Computed values

We ran r²SCAN+rVV10 on the band of the skeletal bend at CH bonded to two C and Ru (mixed with the bend of CH bonded to two C and Ru; skeletal bend at Ru bonded to five C and two O; the higher in wavenumber of 2 such; one mode per cell) at the reacting site before the step O-Ru(C5H5)* + H2O + H2O → O-Ru(OH)* + CpH + H2O (earlier: RuCp2 binds at O-H and loses Cp as CpH) on hydroxylated α-cristobalite SiO2(101) (single silanols, 4.9 OH/nm²) (cell covering 1.6 square nanometres) (remark: such values missed their lab check in r2SCAN+rVV10) and found that its harmonic frequency ω is 824 cm-1.